Calculated properties

| Crystal | Space group | System | Theory | Remark | Result |
|---|---|---|---|---|---|
| strontium platinum indium silicide (Sr2Pt2InSi) | #99 | - | HSEsol+SOC | - | D(E) averaged from about 0.2 eV below to about 0.2 eV above EF 0.572 states/eV per atom |
| Ba2NiGe | R3m | on the lattice of Ba2PdGe | PBEsol | - | D(E) averaged from about 0.2 eV below to about 0.2 eV above EF 0.849 states/eV per atom; Fermi-surface average of vF 2.227 10⁵ m/s; polarization-averaged intraband plasma energy 1.844 eV; ab-plane unscreened plasma frequency 2.199 eV; c-axis Drude plasma frequency 0.730 eV; ρ × λ (directional average) 55.11 10⁻¹⁶ Ω m² |
| Zr-Ir-Zn compound ZrIr2Zn | #123 | - | HSE06 | - | D(E) averaged from about 0.2 eV below to about 0.2 eV above EF 0.155 states/eV per atom; Fermi-surface average of vF 5.698 10⁵ m/s |
| Sc-Ir compound ScIr3 | #221 | at the lattice parameters of VIr3 | LDA | - | D(E) averaged from about 0.2 eV below to about 0.2 eV above EF 0.902 states/eV per atom; Fermi-surface average of vF 4.581 10⁵ m/s |
| AgInTe2 | R3m | - | LDA | - | D(E) averaged from about 0.2 eV below to about 0.2 eV above EF 0.181 states/eV per atom; Fermi-surface average of vF 3.815 10⁵ m/s; ΔE (vs. I-42d phase) 52.86 meV per atom; Hill-averaged shear modulus GH 10.58 GPa; modulus of elasticity (Hill average) 29.55 GPa; νH 0.397 |
| zirconium ruthenium silicide (ZrRu4Si3) | #123 | at the lattice parameters of ZrRu4Al3 | TM | - | D(E) averaged from about 0.2 eV below to about 0.2 eV above EF 0.182 states/eV per atom |
| ScPo | #194 | - | MS-B86bl | doubtful: it relaxed to a cell whose proportions differ from the given one's by over 8% | D(E) averaged from about 0.2 eV below to about 0.2 eV above EF 0.827 states/eV per atom; Fermi-surface average of vF 2.849 10⁵ m/s |
| calcium rhodium thallium silicide (CaRh2TlSi) | #107 | at 5 GPa | HSE06 | - | D(E) averaged from about 0.2 eV below to about 0.2 eV above EF 0.311 states/eV per atom |
| CoSn2 | I4/mcm | +3% uniaxial strain along [110] | LDA | - | D(E) averaged from about 0.2 eV below to about 0.2 eV above EF 0.518 states/eV per atom; ΔE vs. the undeformed cell 8.747 meV per atom; tension-positive uniaxial stress 5.279 GPa |
| Mg-Sc-Pt-Au compound MgScPtAu | #216 | - | PBEsol | - | D(E) averaged from about 0.2 eV below to about 0.2 eV above EF 0.486 states/eV per atom; Fermi-surface average of vF 8.147 10⁵ m/s; Hill-averaged shear modulus GH 39.70 GPa; modulus of elasticity (Hill average) 107.6 GPa; elastic modulus C11 152.8 GPa; elastic modulus C12 109.4 GPa |
| Co2NiSi3 | C2/m | - | HISS+SOC | - | D(E) averaged from about 0.2 eV below to about 0.2 eV above EF 0.284 states/eV per atom |
| Y-Zr-Al compound YZrAl4 | #216 | - | AM05+U | - | D(E) averaged from about 0.2 eV below to about 0.2 eV above EF 0.367 states/eV per atom |